At the vdW-DF-cx+U level, CoZrO3 [R-3] shows a largest atomic spin magnetic moment of 2.785 μ_B.